[r²SCAN] Pd₃Ag₄ in R3̄m: ΔEf = -0.07 eV/atom
[r²SCAN] MgAg₂Hg in I4̄m2: shear modulus μ = 23 GPa, E = 63 GPa
[HSE06] PbCd₆O₈ in Fm3̄m: calculated direct band gap = 1.28 eV
[phonons alone in r²SCAN, at 300 K] Ti₃SiO in Cmcm: electron mean free path λ at 300 K (r2SCAN, with any SOC correction) = 7.2 nm, phonon-limited electrical resistivity at 300 K = 30.14 μΩ·cm
[DD-r²SCANH with spin-orbit coupling] Li₂Ga₂GeS₆ in Fdd2: calculated Eg = 4.36 eV; vs measured: band gap = 3.72 eV (orthorhombic, 80 K)
[Boltzmann equation in the hybrid HSE06] CuZn₂V₂O₈ in P1̄ (remark: without scattering by spins): κph anisotropy ratio (max/min, 300 K, HSE06-BTE) = 1.98, phonon thermal conductivity κph in the direction where it is lowest, from the Boltzmann equation with HSE06 at 300 K = 3.63 W m-1 K-1, Tr(κph)/3 at 300 K at the HSE06 level = 5.53 W m-1 K-1
[r²SCAN] MgTe (magnesium telluride) in F4̄3m: a-axis lattice thermal conductivity at 300 K (r2SCAN, phonon BTE) = 18.13 W m-1 K-1, lattice thermal cond. κ_latt ∥ b (T = 300 K, r2SCAN, Boltzmann eq.) = 18.13 W m-1 K-1, κL along c at 300 K (r2SCAN-BTE) = 18.13 W m-1 K-1, phonon MFP at 50% of cumulative κL at 300 K from the Boltzmann transport equation with r2SCAN = 122.1 nm, average LTC at 300 K excluding isotope scattering, from r2SCAN Boltzmann transport calculations = 19.22 W m-1 K-1, four-phonon contribution to the total scattering rate of heat-carrying phonons at 300 K (BTE, r2SCAN) = 18.9 %
[r²SCAN] MnFe2Ge2 in Pmma: magnetic moment per atom = 0.00 μ_B/atom
[PET-MAD, in a cluster expansion on structures that the potential relaxed and DFT didn't] TaW₇ in P4/mmm: proportion of antisites at 1000 K predicted by a cluster expansion of machine learning interatomic potential energies = 87.5 %, E_ord (MLIP-CE) = 3 meV/atom
[r²SCAN] FeSi-type osmium monosilicide in P2₁3: LTC in the direction of easiest heat flow at 300 K from the phonon Boltzmann equation at the r2SCAN level = 18.01 W m-1 K-1
[r²SCAN] Ge₃Te₄ in Cmmm: bulk modulus B = 42 GPa
[r²SCAN] Cs₂Cu₂TiSe₄ in P4₂/mcm: bulk modulus B = 31 GPa